{"compound": "Fe2GaVO6", "space_group": "No. 146", "method": "HSE", "maximum atomic magnetic moment μ_max [Bohr magnetons]": 3.99, "magnetization [T]": 0.93, "energetic preference for ferromagnetism over the lowest-lying alternative ordering [meV per magnetic atom]": -97}
{"compound": "ZnNi2ZrO5", "space_group": "No. 8", "method": "r²SCAN+U", "maximum atomic magnetic moment μ_max [Bohr magnetons]": 1.69, "magnetization [T]": 0.00, "energetic preference for ferromagnetism over the lowest-lying alternative ordering [meV per magnetic atom]": -49}
{"compound": "Sr2YMnO5", "space_group": "No. 62", "method": "r²SCAN+U", "maximum atomic magnetic moment μ_max [Bohr magnetons]": 3.23, "magnetization [T]": 0.00, "energetic preference for ferromagnetism over the lowest-lying alternative ordering [meV per magnetic atom]": -5}
{"compound": "Ni2ScNbO6", "space_group": "No. 146", "method": "r²SCAN+U", "maximum atomic magnetic moment μ_max [Bohr magnetons]": 1.69}
{"compound": "BiV3O6", "space_group": "C2/m", "method": "r²SCAN+U+rVV10", "maximum atomic magnetic moment μ_max [Bohr magnetons]": 1.49, "magnetization [T]": 0.00, "energetic preference for ferromagnetism over the lowest-lying alternative ordering [meV per magnetic atom]": -36}
{"compound": "Mg3FeRu3Sb2TeO20", "space_group": "No. 35", "method": "r²SCAN", "remark": "the magnetic order is undecided", "maximum atomic magnetic moment μ_max [Bohr magnetons]": 3.51, "magnetization [T]": 0.12, "energetic preference for ferromagnetism over the lowest-lying alternative ordering [meV per magnetic atom]": 0.0}
{"compound": "CuPdO2", "space_group": "Cmme", "method": "r²SCAN+U", "maximum atomic magnetic moment μ_max [Bohr magnetons]": 0.65, "magnetization [T]": 0.00, "energetic preference for ferromagnetism over the lowest-lying alternative ordering [meV per magnetic atom]": -26}
{"compound": "iron monosilicide", "space_group": "No. 14", "method": "r²SCAN", "maximum atomic magnetic moment μ_max [Bohr magnetons]": 1.49, "magnetization [T]": 0.00, "absolute DOS spin polarization at EF [%]": 0.00, "energetic preference for ferromagnetism over the lowest-lying alternative ordering [meV per magnetic atom]": -26, "experiment": "FeSi (phase not stated): saturation moment per atom = 0.1 μB (5 K, disordered alloy, per Fe atom, magnetisation measurements)"}
{"compound": "YTi2O5", "space_group": "No. 31", "method": "r²SCAN+U", "maximum atomic magnetic moment μ_max [Bohr magnetons]": 0.59, "magnetization [T]": 0.00}
{"compound": "FeRu2B", "space_group": "P63/mmc", "method": "r²SCAN", "maximum atomic magnetic moment μ_max [Bohr magnetons]": 3.08, "magnetization [T]": 0.00, "absolute DOS spin polarization at EF [%]": 0.00, "energetic preference for ferromagnetism over the lowest-lying alternative ordering [meV per magnetic atom]": -85}
{"compound": "In2CrTe4", "space_group": "No. 164", "method": "r²SCAN+rVV10", "remark": "the magnetic order is undecided", "maximum atomic magnetic moment μ_max [Bohr magnetons]": 3.73, "magnetization [T]": 0.00, "absolute DOS spin polarization at EF [%]": 0.00, "energetic preference for ferromagnetism over the lowest-lying alternative ordering [meV per magnetic atom]": -1}
{"compound": "Fe3Co3Ga2", "space_group": "Amm2", "method": "r²SCAN", "maximum atomic magnetic moment μ_max [Bohr magnetons]": 2.98, "magnetization [T]": 1.68, "absolute DOS spin polarization at EF [%]": 44, "energetic preference for ferromagnetism over the lowest-lying alternative ordering [meV per magnetic atom]": 163}
{"compound": "MoMn7As6", "space_group": "No. 12", "method": "r²SCAN+rVV10", "maximum atomic magnetic moment μ_max [Bohr magnetons]": 3.85, "magnetization [T]": 0.00, "absolute DOS spin polarization at EF [%]": 0.00, "energetic preference for ferromagnetism over the lowest-lying alternative ordering [meV per magnetic atom]": -73.9}
{"compound": "thiospinel CuV2S4", "method": "r²SCAN+rVV10", "maximum atomic magnetic moment μ_max [Bohr magnetons]": 1.46, "magnetization [T]": 0.30, "absolute DOS spin polarization at EF [%]": 99, "energetic preference for ferromagnetism over the lowest-lying alternative ordering [meV per magnetic atom]": 10}
{"compound": "Sr2MgIn2N4", "space_group": "No. 12", "method": "r²SCAN", "maximum atomic magnetic moment μ_max [Bohr magnetons]": 0.30, "magnetization [T]": 0.00, "absolute DOS spin polarization at EF [%]": 0.00, "energetic preference for ferromagnetism over the lowest-lying alternative ordering [meV per magnetic atom]": -32}
{"compound": "Ba2Mn2Ni5ZnGe2As2", "space_group": "No. 139", "method": "r²SCAN", "maximum atomic magnetic moment μ_max [Bohr magnetons]": 3.89, "magnetization [T]": 0.00, "absolute DOS spin polarization at EF [%]": 0.00, "energetic preference for ferromagnetism over the lowest-lying alternative ordering [meV per magnetic atom]": -409}